Simulation summary

Calculations on gaseous Mg(tBu)2 (name: bis(tert-butyl)magnesium) with ωB97M-V//ωB97X-D3(BJ) yield a Mg 3s component of the MO hosting the attached electron after geometry relaxation of the anion of 42 %, a C 2p component of the MO hosting the attached electron after geometry relaxation of the anion of 13 %, a C 2s component of the MO hosting the attached electron after geometry relaxation of the anion of 5 %, an excess-electron MO fraction outside the free atoms' occupied AO shells (optimized anion) of 37 % and a r_rms (added-electron orbital, anion at its optimized geometry) of 2.8 Å.